Computed values

- TiMoN (space group Pmn2₁): DFT (LDA) average DOS within approximately ±0.2 eV of the Fermi level 0.543 states/eV per atom
- Ba₂Zn₂SiPb (space group P6̄m2), sheared by +2.25% between the [11̄00] and [112̄0] axes: optB86b-vdW average DOS within approximately ±0.2 eV of the Fermi level 0.343 states/eV per atom, energy difference ΔE with respect to the unstrained lattice 1.421 meV per atom, shear stress τ 0.651 GPa
- Co₂Al₃ (space group P3̄m1): HISS average DOS within approximately ±0.2 eV of the Fermi level 0.521 states/eV per atom, VRH shear modulus G 84.43 GPa, Young's modulus (Voigt–Reuss–Hill average) 216.3 GPa, C11 280.1 GPa, C12 115.0 GPa, C13 93.24 GPa
- IrPdGe₄ (space group P4/mmm), in the IrNiGe₄ lattice: MS0 average DOS within approximately ±0.2 eV of the Fermi level 0.221 states/eV per atom
- Sc₃Ru₂Ir (space group P4/mmm), in the Sc₃Ru₂Ni lattice: DFT-PBEsol average DOS within approximately ±0.2 eV of the Fermi level 0.574 states/eV per atom, unscreened plasma frequency along c 6.576 eV, ρ_0λ averaged over transport directions 8.542 10⁻¹⁶ Ω m², in-plane ρ_0 × λ (⊥ c) 8.503 10⁻¹⁶ Ω m², ρλ figure of merit for c-axis transport 8.621 10⁻¹⁶ Ω m²
- BaTiMnSb₂O (space group Pmmm): BEEF-vdW average DOS within approximately ±0.2 eV of the Fermi level 0.478 states/eV per atom, spin polarisation of the electronic states near the Fermi level 7.82 %, max. atomic spin moment m_s 3.494 μB
- HfNbO₄ (space group I4̄m2), external pressure of 4 GPa: DFT-r2SCAN average DOS within approximately ±0.2 eV of the Fermi level 0.786 states/eV per atom, polarization-averaged intraband plasma energy 2.108 eV, bare in-plane plasma frequency ω_p,ab 2.545 eV, unscreened plasma frequency along c 0.617 eV, ρ_0λ averaged over transport directions 18.96 10⁻¹⁶ Ω m², in-plane ρ_0 × λ (⊥ c) 13.26 10⁻¹⁶ Ω m²
- Zr₄CN₃ (space group R3̄m): vdW-DF3-opt1 average DOS within approximately ±0.2 eV of the Fermi level 0.305 states/eV per atom
- CoPdGe₄ (space group R3̄m), -2% (0001) biaxial strain: vdW-DF-cx average DOS within approximately ±0.2 eV of the Fermi level 0.371 states/eV per atom
- IrB (space group P-6m2): r²SCAN+SOC average DOS within approximately ±0.2 eV of the Fermi level 0.372 states/eV per atom
- WC-type ZrTe: DFT-r2SCAN average DOS within approximately ±0.2 eV of the Fermi level 0.144 states/eV per atom, VRH shear modulus G 59.31 GPa, Young's modulus (Voigt–Reuss–Hill average) 148.5 GPa, C11 138.0 GPa, C12 61.74 GPa, C13 80.36 GPa
- Heusler Co2MnGa (space group Fm-3m): HSE12s average DOS within approximately ±0.2 eV of the Fermi level 0.233 states/eV per atom, spin polarisation of the electronic states near the Fermi level -2.79 %, max. atomic spin moment m_s 4.295 μB; vs observed: ordered moment 3 μB (L21, for Mn)